Ag1 Ge1 Ni1 Sr1 (P4/nmm, tetragonal), (100)-oriented surface, 7.9 Å thick; PBEsol; vacuum work function 2.97 eV
Al5 Ru6 W1 (Cmmm, orthorhombic), (010)-oriented surface, 19.0 Å thick; WC; vacuum work function 4.55 eV
Hf3SSe2Te3, neutral Se-on-S antisite in a sheet, 36-atom cell; HSE06; vacuum work function 4.72 eV
Ir1 Si1 Ta1 (Pnma, orthorhombic), (001)-oriented surface, 10.9 Å thick; PBEsol; vacuum work function 4.58 eV
Ir1 V9 (C2/m, monoclinic), (010)-oriented surface, 6.3 Å thick; r2SCAN+rVV10; vacuum work function 4.95 eV
Ag4 Sn1 (I4/m, tetragonal), (110)-oriented surface, 13.8 Å thick; HISS; vacuum work function 3.79 eV
VIr2 (I41/amd), (001) surface, 17.3 Å film; LDA (remark: doubtful); vacuum work function 5.38 eV
Fe4 P2 Sc1 (P4_2/mnm, tetragonal), (001)-oriented surface, 5.3 Å thick; HSE06 (remark: doubtful); vacuum work function 4.16 eV
Cr2 V3 (I4/mmm, tetragonal), (001)-oriented surface, 14.5 Å thick; optB86b-vdW; vacuum work function 4.17 eV
Ag3 Pt1 (R-3m, rhombohedral), (11-20)-oriented surface, 4.2 Å thick; r2SCAN; vacuum work function 4.37 eV
Al8 Ir2 Rh1 (Immm, orthorhombic), (001)-oriented surface, 17.1 Å thick; r2SCAN+SOC; vacuum work function 4.69 eV
Ag1 Cu2 (P3_112, trigonal), (11-20)-oriented surface, 8.4 Å thick; mBEEF; vacuum work function 4.39 eV
SrMgPt2Si2 (P-3m1), (11-20) surface, 8.5 Å film; r2SCAN+D3(BJ)-ATM+SOC; vacuum work function 3.78 eV
Co1 Sb2 Sm1 (P4/nmm, tetragonal), (100)-oriented surface, 8.6 Å thick; PBEsol; vacuum work function 3.72 eV
Co1 Ni2 Pt2 Si4, slab cut parallel to the (11-20) plane, ca. 8 Å thick, outermost cobalt exchanged for ruthenium; HSE06; vacuum work function 4.92 eV
H6 K2 Ni1 Pd1 (P-3m1, trigonal), (11-20)-oriented surface, 11.2 Å thick; PBEsol; vacuum work function 2.45 eV
Ga2 Pd1 Sc3 (P4/mmm, tetragonal), (101)-oriented surface, 6.3 Å thick; PBEsol; vacuum work function 3.88 eV
Ag2 Ga1 S4 Sr1 (I-42m, tetragonal), (100)-oriented surface, 10.1 Å thick; r2SCAN+D3(BJ); vacuum work function 6.20 eV
As1 Ba1 Ge1 Pd2 (I4/mmm, tetragonal), (100)-oriented surface, 6.6 Å thick; r2SCAN; vacuum work function 3.61 eV
Ga1 In2 P2 Sb1 (I-4m2, tetragonal), (100)-oriented surface, 6.3 Å thick; r2SCAN+rVV10 (remark: doubtful); vacuum work function 4.70 eV
Al8 W3 (C2/m, monoclinic), (100)-oriented surface, 13.4 Å thick; r2SCAN+SOC; vacuum work function 4.18 eV
La2 Si1 Zn1 (P2_1/m, monoclinic), (010)-oriented surface, 4.1 Å thick; r2SCAN; vacuum work function 2.36 eV
rock-salt InAs (Fm-3m, cubic), (110)-oriented surface, 4.0 Å thick; v2-sregTM; vacuum work function 4.66 eV [measured: InAs (F-43m): work function = 4.9 eV (single crystal, (110) face, cleaved facet)]
Pt1 Rh1 (R-3m, rhombohedral), (10-11)-oriented surface, 4.7 Å thick; WC; vacuum work function 5.40 eV